First-principles data

crystal & case & functional & remark & result \\
\hline
a free-standing (101) film of 6 cation layers cut from polar orthorhombic (Pca21) HfO2 & polar axis c, bare & r2SCAN+rVV10 & not checked against measurements; it may have no barrier to the lower form; only metastable & fraction of the bulk polar displacement present at the slab centre, along the bulk polar direction 68 %; mid-film cation–anion polar displacement (in-plane magnitude) 0.219 angstrom; polar shift of the cation sublattice against the anion sublattice at the slab center, toward the positive face 0.066 angstrom \\
substrate-free Hf$_{0.5}$Zr$_{0.5}$O$_{2}$ film with a thickness of 6 cation layers, cut parallel to the (100) plane of the polar Pca21 crystal & polar axis c, Hf and Zr in alternate planes, with 1 × (3 O replaced by 2 N) on each face per 26 Å² cell & r2SCAN+rVV10 & not checked against measurements & fraction of the bulk polar displacement present at the slab centre, along the bulk polar direction 88 %; mid-film cation–anion polar displacement (in-plane magnitude) 0.256 angstrom; polar shift of the cation sublattice against the anion sublattice at the slab center, toward the positive face 0.003 angstrom \\
substrate-free ZrO$_{2}$ film with a thickness of 8 cation layers, cut parallel to the (110) plane of the polar Pca21 crystal & polarization along c, H$_{2}$O adsorbed on both sides, 1 per side per 37 Å² surface cell & r2SCAN+rVV10 & not checked against measurements & fraction of the bulk polar displacement present at the slab centre, along the bulk polar direction 90 %; mid-film cation–anion polar displacement (in-plane magnitude) 0.261 angstrom; magnitude of the out-of-plane cation off-centering relative to the anions at the slab center 0.000 angstrom \\
a free-standing (0001) film of 4 cation layers cut from wurtzite (P63mc) GaN & 2×2 cell, with 3 × (OH⁻ added on the positive face and H⁺ added on the negative face) per 35 Å² cell & r2SCAN+rVV10 & not checked against measurements & fraction of the bulk polar displacement present at the slab centre, along the bulk polar direction 111 %; mid-film cation–anion polar displacement (in-plane magnitude) 0.021 angstrom; polar shift of the cation sublattice against the anion sublattice at the slab center, toward the positive face 0.713 angstrom \\
a free-standing (11-20) film of 10 cation layers cut from wurtzite (P63mc) ZnO & with 3 H2O taken up on each face per 29 Å² cell & r2SCAN+rVV10 & not checked against measurements & fraction of the bulk polar displacement present at the slab centre, along the bulk polar direction 100 %; mid-film cation–anion polar displacement (in-plane magnitude) 0.626 angstrom; magnitude of the out-of-plane cation off-centering relative to the anions at the slab center 0.000 angstrom \\
6-cation-layer free-standing (10-10) slab of hexagonal wurtzite AlN (P63mc) & under -2% biaxial strain, clean surfaces & r2SCAN+rVV10 & not checked against measurements & fraction of the bulk polar displacement present at the slab centre, along the bulk polar direction 100 %; mid-film cation–anion polar displacement (in-plane magnitude) 0.561 angstrom; magnitude of the out-of-plane cation off-centering relative to the anions at the slab center 0.000 angstrom \\